fluorinated monoclinic HfO2(-111), with 18.3 F per nm², recoil ejection of O from the surface, kick along the outward normal to the O atom, which has 3 O-Hf bonds to the surface and lies 1.84 Å below the highest atom, 1.31 nm² cell at 0 K by PBEsol on r2SCAN geometries (remark: not checked against measurements) → unrelaxed binding energy of O (cost of removal as a neutral atom, all atoms fixed) 10.17 eV
indium zinc oxide (amorphous, 1 In per 5 Zn), Zn atom (bonded to 4 O at 1.96 to 2.06 Å) (the higher in coupling of 2 such), melt-quench model no. 4, without defects by r2SCAN meta-GGA (remark: such values missed their lab check; a learned potential made the glass) → C_Q (e²qQ/h) of ⁶⁷Zn 46.8 MHz, electric field gradient asymmetry parameter 0.04